Simulation summary

formula; method; E_form [eV/atom]; measured
C14 CaMg2; vdW-DF-cx; -0.13; formation enthalpy = -42 kJ/mol (C14 Laves)